DFT results

| formula | symmetry | functional | result |
|---|---|---|---|
| InSr2N | Cmcm | r²SCAN, from the Fermi surface | mean plasma frequency 2.55 eV |
| ZrGeO4 | I41/a | HSE06 | theoretical lowest direct bandgap 5.96 eV |
| Pt2K | Fd-3m | PBEsol | intrinsic (phonon-limited) resistivity along the easy transport direction at 300 K 12.87 μΩ-cm; ratio of the largest to the smallest principal resistivity 1.00; phonon contribution to the electrical resistivity at 77 K (Ziman formula) 2.57 μΩ-cm; phonon-limited TCR at 300 K 0.35 % per K; electron momentum relaxation time at 300 K (Drude model) 15.5 fs; PBEsol plasma energy 4.95 eV |
| ThAgAsO | P4/nmm | r2SCAN | total magnetic moment per atom 0.00 μ_B/atom |